First-principles data

| compound | system | theory | remark | minimum Pd-Cu distance from the solute [Å] | QTAIM charge of the Pd solute [e] | atomic magnetic moment of the Pd solute, Hirshfeld partitioning [μB] | palladium solute atomic volume from Voronoi analysis [Å3] |
|---|---|---|---|---|---|---|---|
| Pd at the coincidence interface of Cu(111) with N-terminated TiN(111) | most stable site, one solute atom per 0.66 nm², matched at 4:3 surface cells, rotated by 30°, TiN strained by -2.4% and -2.4% | r2SCAN | an idealized interface, with no sites tried inside the TiN | 2.56 | -0.41 | 0.00 | 12.1 |